First-principles data

β-Si$_3$N$_4$(0001) surface with OH and NH densities of 6.0 and 6.0 nm⁻², respectively, tricarbonyl(trimethylenemethane)ruthenium adsorbed, surface cell area 1.50 nm² by r²SCAN+rVV10 (remark: the slab has a lower form) → shortest distance from the molecule's O to the surface's H 2.45 Å, net Bader charge of the adsorbed molecule -0.01 e
amorphous SiO2 with 4.1 OH per nm², MoO2Cl2 adsorbed on a full inhibitor layer of butyl(dimethylamino)dimethylsilane (bound by SiMe2(nBu)(NMe2) + H* → SiC6H15* + C2H7N; 2.1 per nm²), less one molecule per cell,, 1.45 nm² cell by r²SCAN+rVV10 (remark: one patch of a glass that a learned potential made; the slab has a lower form) → shortest distance from the molecule's O to the surface's H 1.89 Å, height of the precursor's Mo above the undisturbed layer's top heavy atom -2.8 Å, net Bader charge of the adsorbed molecule -0.02 e
a-Al$_2$O$_3$ (7.2 OH/nm²), Mo(CO)6 adsorbed on a full inhibitor layer of trichloro(propyl)silane (bound by Si(nPr)Cl3 + H* → SiC3H7Cl2* + HCl; 2.7 per nm²), less one molecule per cell,, surface cell area 1.11 nm² by r²SCAN+rVV10 (remark: one patch of a glass that a learned potential made; the slab has a lower form) → shortest distance from the molecule's O to the surface's H 2.23 Å, height of the precursor's Mo above the undisturbed layer's top heavy atom -1.8 Å, net Bader charge of the adsorbed molecule -0.04 e